Calculated properties

crystal & case & theory & remark & Zn 1s binding energy shift in the initial-state approximation, relative to the Zn mean in the pristine film [eV] & initial-state chemical shift of the Zn 1s XPS binding energy from the same atom's defect-free value [eV] \\
\hline
InGaZnO$_{4}$ quenched into the amorphous state at 3 K ps⁻¹ & Zn atom (bonded to 4 O; 2.91 Å from the defect) at an O vacancy holding one H (charge +1; as H on metal; the missing O was bonded to 1 Ga and 3 Zn; nearest metals Ga at 1.8 Å, Zn at 1.9 Å, Zn at 2.9 Å, Zn at 3.1 Å and Ga at 3.3 Å) & r²SCAN & not checked against measurements; a learned potential made the glass; includes a lasting rearrangement of the glass; without the cell's charged background, about 0.2 eV higher per unit of positive charge; with the core hole its sign may differ & 0.42 & 0.23 \\